[harmonic transition-state theory on optB88-vdW//rev-vdW-DF2] step from cyclo[C(CHCH2)CHCHCHCH]* and O* (initial state) to cyclo[C(CHCH)CHCHCHCH]* and OH* (final state) on the Ir(111) facet (remark: the same calculation in rev-vdW-DF2 missed its lab check on barriers): log10 of the forward rate constant in site⁻¹ s⁻¹ at 200 °C and unit coverages = -2.2, log10 of the forward rate constant in site⁻¹ s⁻¹ at 300 °C and unit coverages = 0.5, log10 of the forward rate constant in site⁻¹ s⁻¹ at 400 °C and unit coverages = 2.4, log10 of the reverse reaction rate per site in s⁻¹ at unit coverages and 300 °C = 3.5
[harmonic transition-state theory on r2SCAN+rVV10//rev-vdW-DF2] dissociation of adsorbed CH3NC(CH)O into adsorbed CH3NC(C)O and H on Ru(10-11) (remark: the same calculation in rev-vdW-DF2 missed its lab check on barriers): log10 of the forward rate constant in s⁻¹ at 200 °C = 9.7, log10 of the forward rate constant in s⁻¹ at 300 °C = 10.4, log10 of the forward rate constant in s⁻¹ at 400 °C = 10.9, log10 of the reverse reaction rate per site in s⁻¹ at unit coverages and 300 °C = 4.4
[harmonic transition-state theory on r2SCAN+rVV10//rev-vdW-DF2] dissociation of adsorbed N(CH3)3 into adsorbed CH3N(CH2)CH3 and an adsorbed H atom on Al-terminated γ-TiAl(110) (remark: the same calculation in rev-vdW-DF2 missed its lab check on barriers; the slab's lower magnetic state isn't used): log10 of the forward rate constant in s⁻¹ at 200 °C = -3.2, log10 of the forward rate constant in s⁻¹ at 300 °C = -0.5, log10 of the forward rate constant in s⁻¹ at 400 °C = 1.5, log10 of the reverse reaction rate per site in s⁻¹ at unit coverages and 300 °C = -0.6, log10 of the probability of reaction per surface impingement from the gas at 300 °C = -7.8
[harmonic transition-state theory on r2SCAN+rVV10//rev-vdW-DF2] decomposition of chemisorbed or physisorbed AlFI2 to surface-bound AlFI and I on Al/Ni-terminated NiAl(110) (remark: the same calculation in rev-vdW-DF2 missed its lab check on barriers; a bond is so stretched that an adsorbate may be little more than its pieces): log10 of the forward rate constant in s⁻¹ at 200 °C = 10.0, log10 of the forward rate constant in s⁻¹ at 300 °C = 10.4, log10 of the forward rate constant in s⁻¹ at 400 °C = 10.7
[harmonic transition-state theory on r2SCAN+rVV10//rev-vdW-DF2] surface reaction COOH_ads → CO_ads + OH_ads at the N/Ti-terminated (100) surface of TiN (remark: the same calculation in rev-vdW-DF2 missed its lab check on barriers; the saddle is mainly another motion than the bond's breaking): log10 of the forward rate constant in s⁻¹ at 200 °C = 8.6, log10 of the forward rate constant in s⁻¹ at 300 °C = 9.3, log10 of the forward rate constant in s⁻¹ at 400 °C = 9.8, log10 of the reverse reaction rate per site in s⁻¹ at unit coverages and 300 °C = 3.3
[harmonic transition-state theory on optB88-vdW//rev-vdW-DF2] decomposition of chemisorbed or physisorbed C2H5 to surface-bound CH3CH and H on Ni/Si-terminated NiSi(111) (remark: the same calculation in rev-vdW-DF2 missed its lab check on barriers; the barrier may be too low, as DFT didn't follow the whole path): log10 of the forward rate constant in s⁻¹ at 200 °C = -1.3, log10 of the forward rate constant in s⁻¹ at 300 °C = 1.1, log10 of the forward rate constant in s⁻¹ at 400 °C = 2.9, log10 of the reverse reaction rate per site in s⁻¹ at unit coverages and 300 °C = 2.0
[harmonic transition-state theory on RPBE//rev-vdW-DF2] splitting of adsorbed CH3CH2CH3 into adsorbed CH3CH2CH2 and one hydrogen adatom on the silicon-terminated (210) face of HfSi (axis lengths b < c < a) (remark: the reactant is unbound in this method, so this means little): log10 of the forward rate constant in s⁻¹ at 200 °C = -0.6, log10 of the forward rate constant in s⁻¹ at 300 °C = 1.6, log10 of the forward rate constant in s⁻¹ at 400 °C = 3.2
[harmonic transition-state theory on RPBE//rev-vdW-DF2] SiIN(C(CH3)(NCH3))(CH3)* → Me-amd* + SiI* on the Si-terminated NiSi2(111) surface, Me-amd: N,N'-dimethylacetamidinate (remark: a lower path, on which other bonds change too, may exist): log10 of the forward rate constant in s⁻¹ at 200 °C = 4.3, log10 of the forward rate constant in s⁻¹ at 300 °C = 5.9, log10 of the forward rate constant in s⁻¹ at 400 °C = 7.0, log10 of the reverse reaction rate per site in s⁻¹ at unit coverages and 300 °C = 4.0
[harmonic transition-state theory on r2SCAN+rVV10//rev-vdW-DF2] dissociation of adsorbed CH3CH2CH2CH2 into adsorbed CH3CH2CH2CH and H on Co(0001) (remark: the same calculation in rev-vdW-DF2 missed its lab check on barriers): log10 of the forward rate constant in s⁻¹ at 200 °C = 5.8, log10 of the forward rate constant in s⁻¹ at 300 °C = 7.1, log10 of the forward rate constant in s⁻¹ at 400 °C = 8.1, log10 of the reverse reaction rate per site in s⁻¹ at unit coverages and 300 °C = 8.0
[harmonic transition-state theory on rev-vdW-DF2] bond-breaking step CH3OH* → CH3O* + H* on fluorine-precovered molybdenum (110), 7.1 F nm⁻², 1.12 nm² cell (remark: this method missed its lab check on clean surfaces' barriers; the barrier may be too high, as the path starts above the reactants' lowest state; the layer rearranges into a higher form than its reference, and a lower one may exist): log10 of the forward rate constant in s⁻¹ at 200 °C = 9.0, log10 of the forward rate constant in s⁻¹ at 300 °C = 9.8, log10 of the forward rate constant in s⁻¹ at 400 °C = 10.4, log10 of the reverse reaction rate per site in s⁻¹ at unit coverages and 300 °C = -0.9
[harmonic transition-state theory on rev-vdW-DF2] CF2C(O)CC(CF3)O* dissociation into CC(CF3)O* and CF2CO* on Rh(211) (remark: this method missed its lab check on barriers): log10 of the forward rate constant in s⁻¹ at 200 °C = 3.5, log10 of the forward rate constant in s⁻¹ at 300 °C = 5.2, log10 of the forward rate constant in s⁻¹ at 400 °C = 6.4, log10 of the reverse reaction rate per site in s⁻¹ at unit coverages and 300 °C = -1.6
[harmonic transition-state theory on optB88-vdW//rev-vdW-DF2] decomposition of chemisorbed or physisorbed CH3CH2CH2 to surface-bound CH3CHCH2 and H on Al/Rh-terminated RhAl(110) (remark: the same calculation in rev-vdW-DF2 missed its lab check on barriers): log10 of the forward rate constant in s⁻¹ at 200 °C = 7.2, log10 of the forward rate constant in s⁻¹ at 300 °C = 8.2, log10 of the forward rate constant in s⁻¹ at 400 °C = 8.9, log10 of the reverse reaction rate per site in s⁻¹ at unit coverages and 300 °C = 4.3
[harmonic transition-state theory on rev-vdW-DF2] decomposition of chemisorbed or physisorbed CH3CH(CH2)CH3 to surface-bound CH3C(CH2)CH3 and H on Al/Ir-terminated IrAl(110) (remark: this method missed its lab check on barriers): log10 of the forward rate constant in s⁻¹ at 200 °C = 9.1, log10 of the forward rate constant in s⁻¹ at 300 °C = 9.8, log10 of the forward rate constant in s⁻¹ at 400 °C = 10.4, log10 of the reverse reaction rate per site in s⁻¹ at unit coverages and 300 °C = 3.9
[harmonic transition-state theory on optB88-vdW//rev-vdW-DF2] elementary step CCN* → CN* + C* on TaSi2(10-12) with Si termination (remark: the same calculation in rev-vdW-DF2 missed its lab check on barriers; the surface itself rearranges): log10 of the forward rate constant in s⁻¹ at 200 °C = -0.9, log10 of the forward rate constant in s⁻¹ at 300 °C = 1.5, log10 of the forward rate constant in s⁻¹ at 400 °C = 3.2, log10 of the reverse reaction rate per site in s⁻¹ at unit coverages and 300 °C = 6.5
[harmonic transition-state theory on r2SCAN+rVV10//rev-vdW-DF2] ALD surface step Sc(CH3NC(CH3)NCH2)* → Sc* + CH3NC(CH3)NCH2* on the Al/Sc-terminated Al3Sc(111) slab (remark: the same calculation in rev-vdW-DF2 missed its lab check on barriers; no saddle was found on the path): log10 of the forward rate constant in s⁻¹ at 200 °C = -0.5, log10 of the forward rate constant in s⁻¹ at 300 °C = 1.8, log10 of the forward rate constant in s⁻¹ at 400 °C = 3.5, log10 of the reverse reaction rate per site in s⁻¹ at unit coverages and 300 °C = 10.0
[harmonic transition-state theory on RPBE//rev-vdW-DF2] decomposition of chemisorbed or physisorbed CH3NCH2 to surface-bound CH3NCH and H on Hf/N-terminated HfN(100) (remark: the program warned about an electronic state): log10 of the forward rate constant in s⁻¹ at 200 °C = 5.4, log10 of the forward rate constant in s⁻¹ at 300 °C = 6.7, log10 of the forward rate constant in s⁻¹ at 400 °C = 7.7, log10 of the reverse reaction rate per site in s⁻¹ at unit coverages and 300 °C = 7.0, log10 of the probability of reaction per surface impingement from the gas at 300 °C = 0.0
[harmonic transition-state theory on RPBE//rev-vdW-DF2] Mo(NH3)F3* dissociation to Mo(NH2)F3* and H* on the Mo/N termination of β-Mo2N(001): log10 of the forward rate constant in s⁻¹ at 200 °C = 3.8, log10 of the forward rate constant in s⁻¹ at 300 °C = 5.1, log10 of the forward rate constant in s⁻¹ at 400 °C = 6.1, log10 of the reverse reaction rate per site in s⁻¹ at unit coverages and 300 °C = -1.2
[harmonic transition-state theory on r2SCAN+rVV10//rev-vdW-DF2] step Cu(CH3N(CH3)CH2C(CH3)O)* → Cu* + CH3N(CH3)CH2C(CH3)O* on the Al-terminated θ-CuAl2(001) surface (remark: the same calculation in rev-vdW-DF2 missed its lab check on barriers; the saddle has no imaginary mode on a rigid slab): log10 of the forward rate constant in s⁻¹ at 200 °C = 7.6, log10 of the forward rate constant in s⁻¹ at 300 °C = 8.5, log10 of the forward rate constant in s⁻¹ at 400 °C = 9.2
[harmonic transition-state theory on rev-vdW-DF2] decomposition of chemisorbed or physisorbed CH2CHC to surface-bound CHCHC and H on Co/Si-terminated CoSi(100) (remark: this method missed its lab check on barriers; the saddle is mainly another motion than the bond's breaking): log10 of the forward rate constant in s⁻¹ at 200 °C = 5.1, log10 of the forward rate constant in s⁻¹ at 300 °C = 6.6, log10 of the forward rate constant in s⁻¹ at 400 °C = 7.6, log10 of the reverse reaction rate per site in s⁻¹ at unit coverages and 300 °C = 8.0
[harmonic transition-state theory on optB88-vdW//rev-vdW-DF2] the reaction cyclo[C(CH2CH3)(SiH)CHCHCHCH]* → (EtCp)* + SiH* on Si-terminated IrSi(011) (axes b < a < c) (remark: the same calculation in rev-vdW-DF2 missed its lab check on barriers; no saddle, as the path falls straight to the products): log10 of the forward rate constant in s⁻¹ at 200 °C = 6.7, log10 of the forward rate constant in s⁻¹ at 300 °C = 7.8, log10 of the forward rate constant in s⁻¹ at 400 °C = 8.5, log10 of the reverse reaction rate per site in s⁻¹ at unit coverages and 300 °C = 8.1
[harmonic transition-state theory on r2SCAN+rVV10//rev-vdW-DF2] the reaction SiBr2Cl2* → SiBrCl2* + Br* on Si-terminated C49-TiSi2(021) (axes a < c < b) (remark: the same calculation in rev-vdW-DF2 missed its lab check on barriers; the saddle is mainly another motion than the bond's breaking): log10 of the forward rate constant in s⁻¹ at 200 °C = 6.3, log10 of the forward rate constant in s⁻¹ at 300 °C = 7.4, log10 of the forward rate constant in s⁻¹ at 400 °C = 8.2, log10 of the reverse reaction rate per site in s⁻¹ at unit coverages and 300 °C = -5.4, log10 of the probability of reaction per surface impingement from the gas at 300 °C = -6.3
[harmonic transition-state theory on RPBE//rev-vdW-DF2] the reaction SiClI2* → SiClI* + I* on Si-terminated tetragonal WSi2(112): log10 of the forward rate constant in s⁻¹ at 200 °C = 9.4, log10 of the forward rate constant in s⁻¹ at 300 °C = 9.9, log10 of the forward rate constant in s⁻¹ at 400 °C = 10.3, log10 of the reverse reaction rate per site in s⁻¹ at unit coverages and 300 °C = 6.5
[harmonic transition-state theory on RPBE//rev-vdW-DF2] reaction Al(N(CH3)2)2(iPr-amd)* → Al(N(CH3)2)(iPr-amd)* + N(CH3)2* on Al/Co-terminated CoAl(110), iPr-amd: N,N'-diisopropylacetamidinate (remark: the reactant is unbound in this method, so this means little): log10 of the forward rate constant in s⁻¹ at 200 °C = 7.7, log10 of the forward rate constant in s⁻¹ at 300 °C = 8.7, log10 of the forward rate constant in s⁻¹ at 400 °C = 9.4
[harmonic transition-state theory on RPBE//rev-vdW-DF2] TiHF3(a) + H(a) → TiF3(a) + H2(a) on Al3Ti(110) (Al-terminated) (remark: the saddle is only one stage's, and another may be higher; DFT didn't follow the whole path): log10 of the forward rate constant in site⁻¹ s⁻¹ at 200 °C and unit coverages = 5.9, log10 of the forward rate constant in site⁻¹ s⁻¹ at 300 °C and unit coverages = 7.3, log10 of the forward rate constant in site⁻¹ s⁻¹ at 400 °C and unit coverages = 8.2, log10 of the reverse reaction rate per site in s⁻¹ at unit coverages and 300 °C = 7.6
[harmonic transition-state theory on optB88-vdW//rev-vdW-DF2] the reaction Ta(NH3)Cp(CO)* → Ta(NH2)Cp(CO)* + H* on N-terminated ε-TaN(10-11) (remark: the same calculation in rev-vdW-DF2 missed its lab check on barriers; the barrier may be far too high, as the path may not begin at the reactant's lowest pose): log10 of the forward rate constant in s⁻¹ at 200 °C = 5.7, log10 of the forward rate constant in s⁻¹ at 300 °C = 7.1, log10 of the forward rate constant in s⁻¹ at 400 °C = 8.1, log10 of the reverse reaction rate per site in s⁻¹ at unit coverages and 300 °C = -7.3
[harmonic transition-state theory on r2SCAN+rVV10//rev-vdW-DF2] the reaction SiClF* → SiF* + Cl* on Si-terminated MnP-type RhSi(011) (axes b < a < c) (remark: the same calculation in rev-vdW-DF2 missed its lab check on barriers): log10 of the forward rate constant in s⁻¹ at 200 °C = 8.7, log10 of the forward rate constant in s⁻¹ at 300 °C = 9.4, log10 of the forward rate constant in s⁻¹ at 400 °C = 9.9, log10 of the reverse reaction rate per site in s⁻¹ at unit coverages and 300 °C = 9.7
[harmonic transition-state theory on RPBE//rev-vdW-DF2] elementary step SiHF2* + * → SiHF* + F* on CoSi2(111) with Si termination: log10 of the forward rate constant in s⁻¹ at 200 °C = 7.2, log10 of the forward rate constant in s⁻¹ at 300 °C = 8.1, log10 of the forward rate constant in s⁻¹ at 400 °C = 8.8, log10 of the reverse reaction rate per site in s⁻¹ at unit coverages and 300 °C = 10.0
[harmonic transition-state theory on RPBE//rev-vdW-DF2] the reaction Al(Me-amd)(CH3)* → Al(CH3)* + Me-amd* on Al-terminated RuAl(100), Me-amd: N,N'-dimethylacetamidinate: log10 of the forward rate constant in s⁻¹ at 200 °C = 9.1, log10 of the forward rate constant in s⁻¹ at 300 °C = 10.0, log10 of the forward rate constant in s⁻¹ at 400 °C = 10.6, log10 of the reverse reaction rate per site in s⁻¹ at unit coverages and 300 °C = 9.6
[harmonic transition-state theory on RPBE//rev-vdW-DF2] elementary step SiH2I2* → SiHI2* + H* on the Si termination of tetragonal MoSi2(112) at 12.1 nm⁻² O precoverage, 1.24 nm² cell (remark: the surface itself rearranges; the layer has a lower arrangement that the search missed; may include a further rebuilding of the surface; the reactant is unbound in this method, so this means little): log10 of the forward rate constant in s⁻¹ at 200 °C = -2.2, log10 of the forward rate constant in s⁻¹ at 300 °C = 0.3, log10 of the forward rate constant in s⁻¹ at 400 °C = 2.1
[harmonic transition-state theory on rev-vdW-DF2] the reaction NH* → H* + N* on W(110) (remark: this method missed its lab check on barriers): log10 of the forward rate constant in s⁻¹ at 200 °C = 1.7, log10 of the forward rate constant in s⁻¹ at 300 °C = 3.7, log10 of the forward rate constant in s⁻¹ at 400 °C = 5.2, log10 of the reverse reaction rate per site in s⁻¹ at unit coverages and 300 °C = 0.8
[harmonic transition-state theory on optB88-vdW//rev-vdW-DF2] the reaction SiF3I* → SiF2I* + F* on Ni-terminated δ-Ni2Si(100) (axes b < a < c) (remark: the same calculation in rev-vdW-DF2 missed its lab check on barriers; DFT didn't follow the whole path): log10 of the forward rate constant in s⁻¹ at 200 °C = 3.6, log10 of the forward rate constant in s⁻¹ at 300 °C = 5.1, log10 of the forward rate constant in s⁻¹ at 400 °C = 6.2, log10 of the probability of reaction per surface impingement from the gas at 300 °C = -4.2